DFT results

Within LDA on r²SCAN+rVV10 geometries, the Al(111)/w-Al0.67Sc0.33N(0001)/Al(111) capacitor in short circuit (8 cation planes thick, ordered alloy with zigzag chains of the rarer cation, fcc Al strained to fit the film, abrupt single-domain model, with 1 N removed and 1 O added for each outermost cation at its top interface, polarized away from the top interface) (remark: the same calculation in HSE06 missed its lab check) is found to have an electron barrier height for polarization directed away from the interface of 0.35 eV, an electron barrier height for polarization directed toward the interface of 0.80 eV, a hole SBH at the interface on the tail side of the polarization vector of 2.53 eV and a Schottky barrier for holes Φ_Bp (P toward the contact) of 2.07 eV.
Within RPBE on r²SCAN+rVV10 geometries, a shorted MIM structure with iridium-terminated IrAl(001) plates and a (001)-oriented P4mm BaTiO3 insulator (16 cation planes thick, ending in TiO2 below and BaO above, CsCl-type IrAl strained to fit the film, abrupt single-domain model, polarized toward the top interface) (remark: the same calculation in HSE06 missed its lab check; the electrode is strained by up to 6.2%; a band edge may be pinned at the Fermi level) is found to have an electron barrier height for polarization directed away from the interface of 0.28 eV, an electron barrier height for polarization directed toward the interface of 0.66 eV, a hole SBH at the interface on the tail side of the polarization vector of 1.63 eV and a Schottky barrier for holes Φ_Bp (P toward the contact) of 1.26 eV.
Within TASK on r²SCAN+rVV10 geometries, a wurtzite-type Al0.67Sc0.33N(0001) capacitor with C-terminated TiC(111) electrodes at zero bias (single-domain film 8 cation planes thick, less abundant cation ordered in zigzag chains, TiC in the rock-salt structure strained to match the film) (remark: the same calculation in HSE06 missed its lab check; the electrode is strained by up to 7.1%; an electrode reconstructed; an interface reacted; a band edge is near the Fermi level in r2SCAN+rVV10, so carriers may spill into the film) is found to have an electron barrier height for polarization directed away from the interface of 3.44 eV, an electron barrier height for polarization directed toward the interface of 1.75 eV, a hole SBH at the interface on the tail side of the polarization vector of 0.10 eV and a Schottky barrier for holes Φ_Bp (P toward the contact) of 1.79 eV.
a shorted capacitor of polar (Pca21) ZrO2 (111) between Ni(111) electrodes (6 cation planes thick, fcc Ni strained to fit the film, abrupt single-domain model, polarization counted from cubic fluorite) was studied in PBEsol on r²SCAN+rVV10 geometries (remark: the same calculation in HSE06 missed its lab check), where its electron barrier height for polarization directed away from the interface equals 1.30 eV, its electron barrier height for polarization directed toward the interface equals 1.34 eV, its hole SBH at the interface on the tail side of the polarization vector equals 2.52 eV and its Schottky barrier for holes Φ_Bp (P toward the contact) equals 2.47 eV.
a shorted capacitor of tetragonal (P4mm) BaTiO3 (001) between Rh(001) electrodes (17 cation planes thick, ending in TiO2, fcc Rh strained to fit the film, abrupt single-domain model) was studied in LDA on r²SCAN+rVV10 geometries (remark: the same calculation in HSE06 missed its lab check; carriers spilled into the film in r2SCAN+rVV10, so barriers and fields reflect a pinned band edge, not the interface), where its electron barrier height for polarization directed away from the interface equals 0.22 eV, its electron barrier height for polarization directed toward the interface equals -0.30 eV, its hole SBH at the interface on the tail side of the polarization vector equals 1.54 eV and its Schottky barrier for holes Φ_Bp (P toward the contact) equals 2.06 eV.
a tetragonal PbTiO3(001) thin film (space group P4mm) with platinum (001) top and bottom electrodes shorted together (17 cation planes thick, ending in TiO2, fcc Pt strained to fit the film, abrupt single-domain model, with Hf in place of all the outermost cations at its top interface, polarized away from the top interface) was studied in PBEsol on r²SCAN+rVV10 geometries (remark: the same calculation in HSE06 missed its lab check), where its electron barrier height for polarization directed away from the interface equals 0.43 eV, its electron barrier height for polarization directed toward the interface equals 0.34 eV, its hole SBH at the interface on the tail side of the polarization vector equals 1.27 eV and its Schottky barrier for holes Φ_Bp (P toward the contact) equals 1.36 eV.
Within LDA on r²SCAN+rVV10 geometries, a tetragonal KNbO3(001) thin film (space group P4mm) with aluminum (001) top and bottom electrodes shorted together (17 cation planes thick, ending in KO, fcc Al strained to fit the film, abrupt single-domain model) (remark: the same calculation in HSE06 missed its lab check; an electrode reconstructed; sensitive to the k-mesh; carriers spilled into the film in r2SCAN+rVV10, so barriers and fields reflect a pinned band edge, not the interface) is found to have an electron barrier height for polarization directed away from the interface of -0.22 eV, an electron barrier height for polarization directed toward the interface of -0.44 eV, a hole SBH at the interface on the tail side of the polarization vector of 1.73 eV and a Schottky barrier for holes Φ_Bp (P toward the contact) of 1.96 eV.
a shorted capacitor of wurtzite Al0.67Sc0.33N (0001) between Ti-ended TiN(111) electrodes (8 cation planes thick, ordered alloy with zigzag chains of the rarer cation, rock-salt TiN strained to fit the film, single domain, with 1/3 N added for each outermost cation at its top interface, polarized away from the top interface) was studied in RPBE on r²SCAN+rVV10 geometries (remark: the same calculation in HSE06 missed its lab check; the electrode is strained by up to 5.6%; an interface reacted; carriers spilled into the film in r2SCAN+rVV10, so barriers and fields reflect a pinned band edge, not the interface), where its electron barrier height for polarization directed away from the interface equals -0.37 eV, its electron barrier height for polarization directed toward the interface equals 1.67 eV, its hole SBH at the interface on the tail side of the polarization vector equals 3.49 eV and its Schottky barrier for holes Φ_Bp (P toward the contact) equals 1.44 eV.
Within PBEsol on r²SCAN+rVV10 geometries, a ferroelectric o-phase (Pca21) Hf0.5Zr0.5O2 (001) layer between two grounded Mo (110) contacts (8 cation layers thick, ordered alloy, bcc Mo strained to match the film, abrupt interfaces, single domain, polarization relative to cubic fluorite, 1/2 extra N per outermost cation at the top interface, P pointing toward that interface) (remark: the same calculation in HSE06 missed its lab check) is found to have an electron barrier height for polarization directed away from the interface of 1.39 eV, an electron barrier height for polarization directed toward the interface of 1.35 eV, a hole SBH at the interface on the tail side of the polarization vector of 2.66 eV and a Schottky barrier for holes Φ_Bp (P toward the contact) of 2.70 eV.
Within RPBE on r²SCAN+rVV10 geometries, a shorted capacitor of polar (Pca21) Hf0.5Zr0.5O2 (111) between Ru(0001) electrodes (6 cation planes thick, ordered alloy, hcp Ru strained to fit the film, abrupt single-domain model, polarization counted from cubic fluorite, with 1/2 N added for each outermost cation at its top interface, polarized away from the top interface) (remark: the same calculation in HSE06 missed its lab check) is found to have an electron barrier height for polarization directed away from the interface of 1.89 eV, an electron barrier height for polarization directed toward the interface of 1.82 eV, a hole SBH at the interface on the tail side of the polarization vector of 2.23 eV and a Schottky barrier for holes Φ_Bp (P toward the contact) of 2.31 eV.
a shorted capacitor of tetragonal (P4mm) BaTiO3 (001) between O-ended RuO2(110) electrodes (11 cation planes thick, ending in TiO2, rutile RuO2 strained to fit the film, abrupt single-domain model) was studied in r²SCAN+rVV10 (remark: the same calculation in HSE06 missed its lab check; sensitive to spin), where its electron barrier height for polarization directed away from the interface equals 1.04 eV, its electron barrier height for polarization directed toward the interface equals 1.04 eV, its hole SBH at the interface on the tail side of the polarization vector equals 1.15 eV and its Schottky barrier for holes Φ_Bp (P toward the contact) equals 1.15 eV.
a shorted capacitor of wurtzite Al0.67Sc0.33N (0001) on Ti-ended TiN(111) and under Al(111) (8 cation planes thick, ordered alloy with zigzag chains of the rarer cation, rock-salt TiN and fcc Al strained to fit the film, abrupt single-domain model, polarized toward the top interface) was studied in RPBE on r²SCAN+rVV10 geometries (remark: the same calculation in HSE06 missed its lab check; the bottom electrode is strained by up to 5.6%), where its electron barrier height for polarization directed away from the interface equals 0.54 eV, its electron barrier height for polarization directed toward the interface equals 0.96 eV, its hole SBH at the interface on the tail side of the polarization vector equals 2.44 eV and its Schottky barrier for holes Φ_Bp (P toward the contact) equals 2.01 eV.